Simulation summary

compound & symmetry & case & functional & remark & result \\
\hline
Mg$_{2}$O$_{3}$Zn & Immm & (001) slab, t$_{film}$ = 18.2 Å & PBE+D3(BJ)+U & doubtful: it includes the strain energy of another functional's geometry & surface energy σ 2.47 J/m2 \\
AlBInP$_{4}$Sc & Cm & - & DFT-r2SCAN & - & Voigt–Reuss–Hill shear modulus 42.83 GPa; Young's modulus (Voigt–Reuss–Hill average) 107.3 GPa; highest Γ-point phonon frequency of the simulation cell 644.4 cm-1; ν$_{H}$ 0.253; polycrystalline P-wave velocity 6.050 km/s; v$_{t}$ (polycrystal) 3.478 km/s \\
orthorhombic ClNaO$_{4}$ & - & neutral chlorine vacancy (VCl), periodic cell with 36 atoms & DFT-PBE & - & calculated largest gap near E$_{F}$ 2.449 eV; calculated HOMO-LUMO energy gap ΔE$_{HL}$ 0.409 eV \\
NbSi$_{4}$Ti & F222 & (110) slab, t$_{film}$ = 6.2 Å & DFT-PBE & doubtful: it includes the strain energy of another functional's geometry & surface energy σ 2.50 J/m2 \\
GeSi$_{3}$ & P3m1 & (11-20) slab, H-passivated thin film, t = 7.8 Å & PBE0@PBE & - & calculated band-gap energy 2.97 eV \\
marcasite P$_{2}$Ru & - & manganese dopant on a ruthenium site (MnRu), substituted fraction x = 1/8 & SevenNet-0 (machine-learned potential) & - & substitution energy 0.37 eV \\
GeSi5N8 & I-4 & neutral Si vacancy (site 2 of 2), 28-atom cell, from the pure elements & DFT-PBE & - & E$_{form}$ 9.75 eV \\
PtS$_{4}$Sn & - & isolated sheet & rev-vdW-DF2 & - & calculated band-gap energy 1.29 eV \\
GaInNSb & R3m & neutral nitrogen vacancy (VN), periodic cell with 28 atoms & revTPSS & - & near-Fermi-level density of states (DOS, window half-width ≈ 0.4 eV) 0.208 states/eV per atom \\
GeSiTi & Fdd2 & (010) slab, t$_{film}$ = 8.5 Å & DFT-PBE & - & near-Fermi-level density of states (DOS, window half-width ≈ 0.2 eV) 0.838 states/eV per atom \\
rutile VO2 & P42/mnm & (001) surface, 4.2 Å film & DFT-r2SCAN & - & highest spin moment of any atom 0.915 Bohr magnetons \\
SiTi & Cmmm & (100) slab, t$_{film}$ = 12.7 Å & DFT-PBEsol & - & surface energy σ 1.73 J/m2 \\
AlAsBiGa & R3m & - & DFT-PBEsol & - & lattice constant a 4.237 angstrom; c-axis lattice parameter 20.92 angstrom \\
CdMg$_{2}$O$_{5}$Zn$_{2}$ & Cm & - & PBE+D4 & doubtful: it includes the strain energy of another functional's geometry & formation energy per atom -1.92 eV/atom \\
C$_{2}$Mg$_{2}$O$_{3}$Se$_{3}$ & C2 & phosphorus dopant on an oxygen site (PO) (3-fold site), substituted fraction x = 1/9 & DFT-PBE & - & substitution energy 4.48 eV \\
LaO$_{8}$Si$_{2}$Ta & I-4m2 & (100) slab, t$_{film}$ = 3.4 Å & PBE0@PBE & - & calculated lowest direct bandgap 4.571 eV \\